{"formula": "RbAuSe", "sg": "Cmcm", "case": "+3% shear strain between [001] and [010]", "xc": "PBE", "total energy per atom referenced to zero strain [meV atom⁻¹]": 0.739, "shear stress [GPa]": 0.221}
{"formula": "Si₃Ge₂C₃", "sg": "Cmm2, no. 35", "case": "biaxially strained by +1.5% in the (001) plane, cell otherwise fixed", "xc": "GFN1-xTB (tight binding)", "total energy per atom referenced to zero strain [meV atom⁻¹]": 6.228, "average in-plane normal stress (+ tensile, − compressive) [GPa]": 4.528}
{"formula": "Ge₃Si", "sg": "C2/m, no. 12", "case": "(100) biaxial strain, ε = +0.8%", "xc": "PBEsol", "total energy per atom referenced to zero strain [meV atom⁻¹]": 1.553, "average in-plane normal stress (+ tensile, − compressive) [GPa]": 1.395}
{"formula": "wurtzite ZnSe", "sg": "P6₃mc, no. 186", "case": "biaxially strained by +1.5% in the (0001) plane, cell otherwise fixed", "xc": "PBE+D3(BJ)", "total energy per atom referenced to zero strain [meV atom⁻¹]": 4.552, "average in-plane normal stress (+ tensile, − compressive) [GPa]": 2.111}
{"formula": "TaNb4P5", "sg": "P-6m2", "case": "+2% biaxial strain in the (0001) plane", "xc": "PET-MAD-S 1.6 (machine-learned potential)", "total energy per atom referenced to zero strain [meV atom⁻¹]": 10.90, "average in-plane normal stress (+ tensile, − compressive) [GPa]": 5.384}
{"formula": "antifluorite Na₂Se", "case": "uniaxial strain ∥ [001]: +2%, transverse dimensions constant", "xc": "MS2", "total energy per atom referenced to zero strain [meV atom⁻¹]": 1.394, "axial stress under uniaxial loading (tensile positive) [GPa]": 0.955}
{"formula": "GaAlO₃", "sg": "Cm, no. 8", "case": "(001) biaxial strain, ε = -0.5%", "xc": "SevenNet-l3i5 (machine-learned potential)", "total energy per atom referenced to zero strain [meV atom⁻¹]": 0.557, "average in-plane normal stress (+ tensile, − compressive) [GPa]": -1.734}
{"formula": "Fe₃CoB₄", "sg": "Pm, no. 6", "case": "(001) biaxial strain, ε = -2.25%", "xc": "PBE", "remark": "doubtful", "total energy per atom referenced to zero strain [meV atom⁻¹]": 11.53}
{"formula": "Cd₂ZnTe₃", "sg": "Imm2, no. 44", "case": "(010) biaxial strain, ε = -1%", "xc": "bond-order (force field)", "total energy per atom referenced to zero strain [meV atom⁻¹]": 1.552, "average in-plane normal stress (+ tensile, − compressive) [GPa]": -0.788}
{"formula": "ferroelectric LiTaO₃", "case": "(11-20) biaxial strain, ε = -1.2%", "xc": "PBEsol", "total energy per atom referenced to zero strain [meV atom⁻¹]": 3.030, "average in-plane normal stress (+ tensile, − compressive) [GPa]": -3.740}
{"formula": "Mg3CdO4", "sg": "Pm-3m", "case": "-1.5% biaxial strain in the (111) plane", "xc": "AM05", "total energy per atom referenced to zero strain [meV atom⁻¹]": 5.157, "average in-plane normal stress (+ tensile, − compressive) [GPa]": -5.025}
{"formula": "epsilon-Cu₃Sn", "sg": "Pmmn, no. 59", "case": "(001) biaxial strain, ε = +2.4%", "xc": "SevenNet-l3i5 (machine-learned potential)", "total energy per atom referenced to zero strain [meV atom⁻¹]": 4.455, "average in-plane normal stress (+ tensile, − compressive) [GPa]": 1.997}
{"formula": "ilmenite CdTiO₃", "sg": "R-3, no. 148", "case": "biaxially strained by +2% in the (0001) plane, cell otherwise fixed", "xc": "MACE-MPA-0 (machine-learned potential)", "total energy per atom referenced to zero strain [meV atom⁻¹]": 11.30, "average in-plane normal stress (+ tensile, − compressive) [GPa]": 7.062}
{"formula": "Pt2Mo-type VNi2", "sg": "Immm", "case": "-0.5% biaxial strain in the (100) plane", "xc": "PET-OMAD-S (machine-learned potential)", "total energy per atom referenced to zero strain [meV atom⁻¹]": 0.723, "average in-plane normal stress (+ tensile, − compressive) [GPa]": -2.057}
{"formula": "Cu2SSe", "sg": "P3m1", "case": "-2.25% biaxial strain in the (0001) plane, other dimensions held", "xc": "SevenNet-0 (machine-learned potential)", "total energy per atom referenced to zero strain [meV atom⁻¹]": 9.718, "average in-plane normal stress (+ tensile, − compressive) [GPa]": -3.819}
{"formula": "wurtzite InAs", "case": "(0001) biaxial strain, ε = +0.5%", "xc": "SevenNet-0 (machine-learned potential)", "total energy per atom referenced to zero strain [meV atom⁻¹]": 0.321, "average in-plane normal stress (+ tensile, − compressive) [GPa]": 0.342}
{"formula": "Ga₂PAs", "sg": "P3m1, no. 156", "case": "(0001) biaxial strain, ε = +2.4%", "xc": "GFN1-xTB (tight binding)", "total energy per atom referenced to zero strain [meV atom⁻¹]": 11.21, "average in-plane normal stress (+ tensile, − compressive) [GPa]": 3.061}
{"formula": "ZnSiO₃", "sg": "Ibam, no. 72", "case": "(001) biaxial strain, ε = -1.5%", "xc": "PBE", "total energy per atom referenced to zero strain [meV atom⁻¹]": 3.061, "average in-plane normal stress (+ tensile, − compressive) [GPa]": -2.014}
{"formula": "GaAl₂N₃", "sg": "P3m1, no. 156", "case": "(10-10) biaxial strain, ε = -0.75%", "xc": "PET-OMat-S (machine-learned potential)", "total energy per atom referenced to zero strain [meV atom⁻¹]": 1.619, "average in-plane normal stress (+ tensile, − compressive) [GPa]": -3.103}
{"formula": "Sr3HfTi2O9", "sg": "P4/mmm", "case": "-1% biaxial strain in the (100) plane", "xc": "SevenNet-0 (machine-learned potential)", "total energy per atom referenced to zero strain [meV atom⁻¹]": 2.911, "average in-plane normal stress (+ tensile, − compressive) [GPa]": -3.678}
{"formula": "Ti₇C₃N₄", "sg": "I4mm, no. 107", "case": "(001) biaxial strain, ε = +2%", "xc": "PET-OMat-S (machine-learned potential)", "total energy per atom referenced to zero strain [meV atom⁻¹]": 12.91, "average in-plane normal stress (+ tensile, − compressive) [GPa]": 10.02}
{"formula": "HfPtS₄", "sg": "P2/m, no. 10", "case": "(100) biaxial strain, ε = +1%", "xc": "vdW-DF-C09", "total energy per atom referenced to zero strain [meV atom⁻¹]": 1.866, "average in-plane normal stress (+ tensile, − compressive) [GPa]": 1.510}
{"formula": "B2 CoAl", "case": "(001) biaxial strain, ε = -1%", "xc": "CHGNet 0.3.0 (machine-learned potential)", "total energy per atom referenced to zero strain [meV atom⁻¹]": 1.415, "average in-plane normal stress (+ tensile, − compressive) [GPa]": -2.097}
{"formula": "BiSb5Se9", "case": "sheet, +0.8% uniaxial strain in its plane, at right angles to a shortest lattice vector", "xc": "PBEsol", "total energy per atom referenced to zero strain [meV atom⁻¹]": 0.343, "σ2D (uniaxial, tensile positive) [N/m]": 0.519}